trigonal CoAu2Cu3Sn6 intermetallic (P3m1) by r²SCAN => a 4.151 Å, cell parameter along the c axis 15.69 Å, volumetric mass density 9.615 g/cc, average nearest-neighbour interatomic distance 2.621 Å